First-principles data

Task: estimate the r²SCAN result for a Co-for-In substitution in zinc-blende InAs (charge state -1, 3 unpaired electrons).
Answer: shortest Co–As distance around Co (×4) 2.42 angstrom